Calculated properties

[r2SCAN+rVV10 on rescaled r2SCAN geometries] HfN in Fm-3m, No. 225, He bound to the Hf vacancy, He coordinated by 6 N (remark: not checked against measurements): binding energy of interstitial He to the vacancy (positive if they attract, without zero-point energy) = 3.67 eV, binding energy of interstitial He to the vacancy (positive if they attract, with zero-point energy from r2SCAN) = 3.71 eV
[DFT (r2SCAN)] Mo3Si in Pm-3n, He trapped at a vacancy of Mo, He next to 2 Mo and 4 Si (remark: not checked against measurements): binding energy of interstitial He to the vacancy (positive if they attract, without zero-point energy) = 4.19 eV, binding energy of interstitial He to the vacancy (positive if they attract, with zero-point energy) = 4.20 eV
[PBEsol on rescaled r2SCAN geometries] CoSi in P2_13, No. 198, He bound to the Co vacancy, He with 7 Si and 6 Co neighbors (remark: not checked against measurements): binding energy of interstitial He to the vacancy (positive if they attract, without zero-point energy) = 3.70 eV, binding energy of interstitial He to the vacancy (positive if they attract, with zero-point energy from r2SCAN) = 3.69 eV